First-principles data

At the PBE0-D3(BJ)//ωB97X-D3(BJ) level, the gas-phase dissociative ionization e⁻ + Rh(Me-amd)(CO)2 → Rh(CO)2 + Me-amd⁺ (rearranged) + 2 e⁻ (Me-amd: N,N'-dimethylacetamidinato) (remark: not checked against measurements) shows a 0 K thermochemical limit for the reaction of 11.93 eV.